With optB88-vdW//r2SCAN+rVV10, we obtain for the reaction [C2H5S2]* + Ru(tmm)(CO)3 → [C2H5S2]Ru(tmm)(CO)2* + CO (Ru(tmm)(CO)3 = tricarbonyl(trimethylenemethane)ruthenium) at a full inhibitor layer of 1,2-ethanedithiol (bound by ethanedithiol → C2H5S2* + ½ H2; 3.2 per nm²) on bare Ru(0001) (1.57 nm² cell) (remark: not checked against measurements; the top may be a constrained point on the way into the layer) a transition-state energy relative to the separated reactants of 0.50 eV.
With r2SCAN+rVV10, we obtain for Mo(CO)6 adsorbed on a full inhibitor layer of 2,2,6,6-tetramethyl-3,5-heptanedione (enol) (bound by Hthd → C11H19O2* + ½ H2; 1.7 per nm²) on pristine TiN(100) (1.78 nm² supercell) (remark: not checked against measurements; its electronic state is in doubt) a molecular ΔE_ads (negative for binding) of -0.50 eV.
With transition-state theory on optB88-vdW//r2SCAN+rVV10, we obtain for the reaction SiMe3(NEt2) → SiMe3* + NEt2* (with one of the surface's OH pulled off it and onto the Si, so that the unit has no bond to the surface; SiMe3(NEt2) = (diethylamino)trimethylsilane) on amorphous HfO2 surface with an OH density of 6.7 nm⁻² (cell footprint 1.19 nm², gas pressure set to 10 Pa) (remark: r2SCAN+rVV10 missed its lab check on sticking probabilities; one patch of a glass that a learned potential made; with estimated vibrations) a log10 of the first-order rate constant for reaction of the adsorbed species, in s⁻¹, at 250 °C of -5.7.
With rev-vdW-DF2//r2SCAN+rVV10, we obtain for the reaction O-H* + AlHMe2 → O-AlMe2* + H2 (AlHMe2 = hydridodimethylaluminium) at a full inhibitor layer of (dimethylamino)trimethylsilane (bound by SiMe3(NMe2) + H* → SiC3H9* + C2H7N; 0.7 per nm²) on SiOCH model surface of methylated a-SiO2 (2.8 Si-CH3/nm², 1.4 OH/nm²) (1.45 nm² supercell) (remark: not checked against measurements; one patch of a glass that a learned potential made; the slab may have a lower form) a transition-state energy relative to the separated reactants of 0.43 eV, an E_a from the adsorbed state of 1.19 eV, a ΔE_TS, inhibited minus uninhibited surface, each at its best site of 1.07 eV, a final-state energy with products adsorbed, relative to reactants at infinite separation of -1.06 eV and an E(separated products) − E(separated reactants) of -0.94 eV.
Calculations on the reaction CCTBA → Co2(CO)5(C6H10)* + CO* (CCTBA = dicobalt hexacarbonyl tert-butylacetylene) at a full inhibitor layer of aniline (bound by aniline → C6H6N* + ½ H2; 5.4 per nm²) on Cu(111) (clean surface) (1.48 nm² supercell) with optB88-vdW//r2SCAN+rVV10 (remark: not checked against measurements; a structure isn't fully relaxed; a surface atom is drawn up, over an unknown barrier; from a constrained structure, not a true saddle; its electronic state is in doubt) yield a transition-state energy relative to the separated reactants of 1.02 eV and an E_a from the adsorbed state of 1.91 eV.
Calculations on the reaction C6H18NSi2* → CH2* + C5H16NSi2* at a full inhibitor layer of hexamethyldisilazane (bound by SiMe3(NHSiMe3) → Si2C6H18N* + ½ H2; 2.0 per nm²) on W(110) (clean surface) (1.48 nm² supercell) with transition-state theory on optB88-vdW//r2SCAN+rVV10 (remark: r2SCAN+rVV10 missed its lab check on layers' densities and losses; faster ways of decomposing weren't searched; some of the layer's molecules broke further as it was packed; the product can fall back, so it assumes a further step that takes 1 s; the products may lie far above their lowest places; with estimated vibrations) yield a base-10 logarithm of the per-site net rate in s⁻¹ at 150 °C, assuming no competing reactions of -0.3, a base-10 logarithm of the per-site net rate in s⁻¹ at 250 °C, assuming no competing reactions of -0.4, a base-10 logarithm of the per-site net rate in s⁻¹ at 350 °C, assuming no competing reactions of -0.4 and a base-10 logarithm of the per-site net rate in s⁻¹ at 450 °C, assuming no competing reactions of -0.5.
Calculations on the reaction MoCl5 → MoCl4* + Cl* at a full inhibitor layer of butanal (bound by butanal → C4H7O* + ½ H2; 6.1 per nm²) on Co(0001) (clean surface) (1.47 nm² supercell) with r2SCAN+rVV10 (remark: not checked against measurements; a product has no bond to the surface, and might desorb; the inhibitors move aside, over an unknown barrier) yield a final-state energy with products adsorbed, relative to reactants at infinite separation of -0.84 eV.
With ωB97M-V//r2SCAN+rVV10, we obtain for the reaction MoO2Br* + H2 → MoHO2* + HBr on amorphous Al2O3 surface of 7.2 OH/nm² carrying the O-MoO2Br* product of the MoO2Br2 step O-H* + MoO2Br2 → O-MoO2Br* + HBr (1.11 nm² supercell) (remark: not checked against measurements; one patch of a glass that a learned potential made; the slab has a lower form) an E_a from the adsorbed state of 1.85 eV, a transition-state energy relative to the separated reactants of 1.72 eV, a final-state energy with products adsorbed, relative to reactants at infinite separation of 0.90 eV, an E(separated products) − E(separated reactants) of 1.22 eV and a gaseous product desorption energy of 0.32 eV.
Calculations on the reaction MoO2Cl2 → MoO2Cl2* (between the inhibitors) at a full inhibitor layer of hexanethiol (bound by HexSH → C6H13S* + ½ H2; 5.9 per nm²) on Mo(110) (clean surface) (1.54 nm² supercell) with optB88-vdW//r2SCAN+rVV10 (remark: not checked against measurements; the inhibitors move aside, over an unknown barrier; the top may be a constrained point on the way into the layer) yield a transition-state energy relative to the separated reactants of 1.40 eV and an E_a from the adsorbed state of 2.10 eV.